AM05 gives CsMg4Bi3 (P4/mmm) an atomic volume of 33.7 Å^3/atom.

DFT-r2SCAN predicts that Ge3Se4Sn2Te (R3m, No. 160) has a computed bandgap of 0.39 eV.

DFT-r2SCAN gives Ta3V (P2/m, No. 10) a λ of 1.275 and an average distance an electron travels between collisions at 300 K of 2.085 nm.

DFT-HSE06 gives AlCuIn4Te8 (P-42m, No. 111) an enthalpy of formation of -0.46 eV atom⁻¹.

DFT-PBEsol predicts that BLaPt3 (P4mm, No. 99) has an elastic stiffness c33 of 269.2 GPa, an elastic stiffness c44 of 60.03 GPa, a Drude plasma energy ħω_p averaged over directions of 3.584 eV, a Drude ħω_p (ab-plane component) of 3.570 eV, a c-axis Drude plasma frequency of 3.611 eV and an orientation-averaged ρλ product of 31.98 10⁻¹⁶ Ω m².

PBE0+SOC gives stannite Cu2HgSiTe4 (I-42m, No. 121) ([100] axis strained by +1.6%, remaining dimensions unchanged) a computed minimum vertical band gap of 1.184 eV, a strain energy of 1.614 meV/atom and a uniaxial stress σ (positive in tension) of 1.140 GPa.

HISS gives Mg2Pb3S3Se2 (R-3m, No. 166) (+2% (10-10) biaxial strain) a computed bandgap of 1.06 eV.

DFT-PBEsol predicts that CoRh3Sn8 (P422) (remark: without LO-TO splitting) has a highest-frequency Γ mode without LO–TO splitting of 238 cm-1.

DFT-r2SCAN predicts that BiScZr (I4/mmm, No. 139) has an electronic DOS in a window of about ±0.2 eV centered on the Fermi energy of 1.003 states/eV per atom.

DFT-HSE06 gives Zr2VIn3 (R-3m) (on the lattice of Zr2VAl3) a lowest optical phonon frequency at Γ (imaginary shown as negative) of 49.68 cm-1.

PET-MAD-S 1.6 (machine-learned potential) predicts that Ge5Sn3 (P-4m2, No. 115) (+1.5% (110) biaxial strain, out-of-plane dimension fixed) (remark: without LO-TO splitting) has a highest-frequency Γ mode without LO–TO splitting of 245 cm-1.

DFT-PBEsol gives AlGaIn2Se6 (P1, No. 1) (under 2 GPa) (remark: doubtful) a mean clamped-ion dielectric constant of 8.514 and a directionally averaged long-wavelength refractive index of 2.918.